Calculated properties

Task: estimate the PBE result for a thin film exposing the (111) face of AuAg₃ (about 9 Å thick, with antimony in place of the outermost gold) (remark: doubtful).
Answer: density of states within about 0.2 eV of the Fermi energy 0.498 states/eV per atom